DFT results

Pd2IrS2 [Ibam, No. 72] | r²SCAN | V_zz(S) -6.58 ×10²¹ V/m² | asymmetry parameter of the electric field gradient at S 0.24 | magnitude of the S quadrupole coupling constant 11.0 MHz | highest-frequency S NQR line 5.58 MHz
B19 TiPt [Pmma] | r²SCAN | V_zz(Ti) -0.55 ×10²¹ V/m² | asymmetry parameter of the electric field gradient at Ti 0.98 | magnitude of the Ti quadrupole coupling constant 3.28 MHz | highest-frequency Ti NQR line 0.630 MHz
K2Mn3(SO4)3(OH)2·2H2O [Cmc21, No. 36] | r2SCAN+U | V_zz(K) 1.48 ×10²¹ V/m² | asymmetry parameter of the electric field gradient at K 0.54 | magnitude of the K quadrupole coupling constant 2.16 MHz | highest-frequency K NQR line 1.13 MHz
Sr2Au3 [Immm, No. 71] | r²SCAN | V_zz(Sr) -3.68 ×10²¹ V/m² | asymmetry parameter of the electric field gradient at Sr 0.89 | magnitude of the Sr quadrupole coupling constant 27.1 MHz | highest-frequency Sr NQR line 4.22 MHz
MgAg2Ga6 [P6/mmm, No. 191] | r²SCAN | V_zz(Ga) -3.23 ×10²¹ V/m² | asymmetry parameter of the electric field gradient at Ga 0.35 | magnitude of the Ga quadrupole coupling constant 13.3 MHz | highest-frequency Ga NQR line 6.81 MHz
C5H8N6O [P21/c, No. 14] | r2SCAN+rVV10 | V_zz(O) -12.5 ×10²¹ V/m² | asymmetry parameter of the electric field gradient at O 0.87 | magnitude of the O quadrupole coupling constant 7.74 MHz | highest-frequency O NQR line 2.09 MHz
La3CdAlS7 [P63, No. 173] | r²SCAN | V_zz(La) 8.70 ×10²¹ V/m² | asymmetry parameter of the electric field gradient at La 0.92 | magnitude of the La quadrupole coupling constant 43.3 MHz | highest-frequency La NQR line 8.44 MHz | V_zz(Cd) 1.26 ×10²¹ V/m² | asymmetry parameter of the electric field gradient at Cd 0.00
La2GeS5 [Pbam, No. 55] | r²SCAN | V_zz(La) 5.73 ×10²¹ V/m² | asymmetry parameter of the electric field gradient at La 0.31 | magnitude of the La quadrupole coupling constant 28.6 MHz | highest-frequency La NQR line 6.06 MHz | V_zz(Ge) -3.96 ×10²¹ V/m² | asymmetry parameter of the electric field gradient at Ge 0.40
C14 Laves phase TiFe2 | r²SCAN | V_zz(Ti) 0.00 ×10²¹ V/m²
LiAg2IBr2 [Cmc21] | r2SCAN+rVV10 | V_zz(Li) -0.055 ×10²¹ V/m² | asymmetry parameter of the electric field gradient at Li 0.63 | magnitude of the Li quadrupole coupling constant 0.053 MHz | highest-frequency Li NQR line 0.028 MHz | V_zz(Ag) -1.95 ×10²¹ V/m² | asymmetry parameter of the electric field gradient at Ag 0.21
Ba2CrTaS6 [Fm-3m, No. 225] | r²SCAN | V_zz(S) 6.97 ×10²¹ V/m² | asymmetry parameter of the electric field gradient at S 0.00 | magnitude of the S quadrupole coupling constant 11.7 MHz | highest-frequency S NQR line 5.85 MHz
Ag6Au2Al [C2/m, No. 12] | r²SCAN | V_zz(Al) 2.01 ×10²¹ V/m² | asymmetry parameter of the electric field gradient at Al 0.52 | magnitude of the Al quadrupole coupling constant 7.11 MHz | highest-frequency Al NQR line 2.03 MHz
Ti4VSiSb2 [I4/mcm, No. 140] | r²SCAN | V_zz(Ti) 1.12 ×10²¹ V/m² | asymmetry parameter of the electric field gradient at Ti 0.43 | magnitude of the Ti quadrupole coupling constant 6.71 MHz | highest-frequency Ti NQR line 1.41 MHz | V_zz(V) -3.57 ×10²¹ V/m² | asymmetry parameter of the electric field gradient at V 0.01
Y12Cu5Sn [Immm, No. 71] | r²SCAN | V_zz(Sn) 5.02 ×10²¹ V/m² | asymmetry parameter of the electric field gradient at Sn 0.74
Cu6ZnIn [Pmm2] | r²SCAN | V_zz(Zn) 1.02 ×10²¹ V/m² | asymmetry parameter of the electric field gradient at Zn 0.13 | magnitude of the Zn quadrupole coupling constant 3.00 MHz | highest-frequency Zn NQR line 0.896 MHz | V_zz(In) 1.17 ×10²¹ V/m² | asymmetry parameter of the electric field gradient at In 0.92
Cr2O5 [Cmcm, No. 63] | r2SCAN+U+rVV10 | V_zz(Cr) 10.7 ×10²¹ V/m² | asymmetry parameter of the electric field gradient at Cr 0.47 | magnitude of the Cr quadrupole coupling constant 38.9 MHz | highest-frequency Cr NQR line 20.1 MHz